Calculated properties

Crystal; Space group; Case; Method; Result
monoclinic As3 P1 Si2 Zn2; C2; -; PBEsol; volume per atom 20.6 A^3/atom
rhombohedral Se2 Te1; R-3m; under biaxial strain of +3% in the (0001) plane; rev-vdW-DF2; calculated E_gap 0.00 eV